Calculated properties

[Al(C₂O₄)₂(H₂O)₂]⁻ in aqueous solution, octahedral, singlet, ligand bound by 4 carboxyl O; ligand, in any protonation state: oxalate | ωB97M-V/SMD//B3LYP-D4 with no outer waters | WBI_min(Al–O_carboxyl) 0.39 | Al–O(ligand carboxyl) Wiberg bond order (max.) 0.41 | Al–O(H2O) WBI 0.33
[Al(C₃H₃O₄)(H₂O)₄]²⁺ complex in water, octahedral, singlet, ligand bound by 2 carboxyl O, protonated at carboxyl O; ligand, in any protonation state: malonate | ωB97M-V/SMD//B3LYP-D4 with no outer waters | WBI_min(Al–O_carboxyl) 0.37 | Al–O(ligand carboxyl) Wiberg bond order (max.) 0.46 | Al–O(H2O) WBI 0.36
aqueous [Al(C₁₀H₁₂N₂O₈)(OH)]²⁻ ion, octahedral, singlet, ligand bound by 2 amine N and 3 carboxyl O; ligand, in any protonation state: ethylenediaminetetraacetate | ωB97M-V/SMD//B3LYP-D4 with no outer waters | WBI_min(Al–O_carboxyl) 0.40 | Al–O(ligand carboxyl) Wiberg bond order (max.) 0.41 | lowest Wiberg bond order from Al to the ligand's amine N 0.27 | highest Wiberg bond order from Al to the ligand's amine N 0.28 | Al–OH Wiberg bond index 0.59